DFT results

Calculations on Fe₂Ni₂PdPt₃ (space group Pmm2) (uniaxial strain ε = -1.6% along [001]) with PBEsol yield a longest distance from Pd to its first shell of neighbours of 2.735 Å and a mean transverse strain of 0.626 %. With r²SCAN, we obtain for CaMgO₆Si₂ diopside ((001)-plane biaxial strain: +2%) an electron effective mass of 0.45 electron masses. With PBEsol, we obtain for O3-NaScO2 (space group R-3m) a lowest optical phonon at the zone centre (negative if imaginary) of 166.2 cm⁻¹. With PBE+D3(BJ), we obtain for TaAsCl (space group R3m) a volume of 19 Å³ per atom.